- Al3B2Sb5 (R3m): DFT (r2SCAN) E_f 0.16 eV per atom
- Tl2GeClBr3 (Immm): rev-vdW-DF2 E_f -0.98 eV per atom
- HfPtPd2 (P4/mmm): DFT (LDA) E_f -1.02 eV per atom
- SrIrZn (P-6m2): AM05 E_f -0.09 eV per atom